DFT results

In4BP2As3 in R3m by PET-OMat-S (machine-learned potential) (remark: without LO-TO splitting) => highest zone-center phonon frequency 586 cm-1